First-principles data

Calculations on diffusion of the pair of substitutional Cl and a vacancy on Si sites along the (103)[010] symmetric tilt grain boundary in C11b MoSi2 with r2SCAN (remark: not checked against measurements) yield a defect segregation energy, E_seg, from the MoSi₂ bulk to the boundary (negative for attraction) of -1.44 eV.
With r²SCAN+rVV10, we obtain for diffusion of the interstitial O along the coincidence interface of tetragonal MoSi2(110) with two sheets of graphene (matched at 4:13 surface cells, rotated by 13.9°, graphene strained by 2.1% and 1.8%) (remark: the same calculation in r2SCAN missed its lab check; an idealized interface) a defect segregation energy, E_seg, from the MoSi₂ bulk to the boundary (negative for attraction) of -4.37 eV.
Calculations on diffusion of the interstitial N along the coincidence interface of tetragonal MoSi2(110) with Ta-terminated WC-type TaN(0001) (matched at 4:9 surface cells, rotated by 0.1°, TaN strained by 2.8% and 2.5%) with r2SCAN (remark: this method missed its lab check; an idealized interface) yield a defect segregation energy, E_seg, from the MoSi₂ bulk to the boundary (negative for attraction) of -4.46 eV.